Computed values

crystal  symmetry  theory  remark  result
niobium monoxide (100) on Co₂MnSn(100)  -  r²SCAN+rVV10  -  work of separation 5.81 J/m²; shortest distance across 1.97 Å; contact potential -0.920 eV
HoTl(100) on SrCuAs(101̄0)  -  r²SCAN+rVV10  -  shortest distance across 2.75 Å; interface dipole -0.107 eV
molybdenum disilicide (001) on calcium sulfate (010)  -  r²SCAN+rVV10  this method failed a lab check: work of separation  work of separation 0.382 J/m²
platinum(100) on K₂MgH₄(001)  -  r²SCAN+rVV10  this method failed a lab check: work of separation  work of separation 1.42 J/m²
Fd-3m Ge(110) on I-42d ZnSnP2(110)  -  r²SCAN+rVV10 with HSE06 band edges  -  valence offset (film less substrate) 0.908 eV; conduction offset (film less substrate) -0.138 eV
SrPd₅(0001) on SrIn₂P₂(0001)  -  r²SCAN+rVV10  -  shortest distance across 2.31 Å; interface dipole 0.589 eV
platinum diselenide (0001)/MgAs₄(100) contact  -  r²SCAN+rVV10 with HSE06 band edges  this method failed a lab check: a barrier's change between two metals on one substrate  electron barrier 0.944 eV; hole barrier 0.459 eV
strontium(101̄1) on SrAgP(101̄0), coincidence cell 2  -  r²SCAN+rVV10  this method failed a lab check: work of separation  work of separation 1.26 J/m²
gallium phosphide (110) deposited on hafnium triselenide (001), coincidence cell 2  -  r²SCAN+rVV10 with HSE06 band edges  -  valence offset (film less substrate) 0.0753 eV; conduction offset (film less substrate) 1.46 eV
Ti₈W₇  P4₂/mnm  r2SCAN meta-GGA  -  volume 16.2 Å³ per atom
Ga₃Cr/a-HfSiO₄ interface  -  r²SCAN with HSE06 band edges  a learned potential made the glass; doubtful  hole barrier 4.59 eV
neodymium aluminate (112̄0) on strontium titanate (110), coincidence cell 2  -  r²SCAN+rVV10  -  work of separation 3.29 J/m²; shortest distance across 1.90 Å; interface dipole 0.392 eV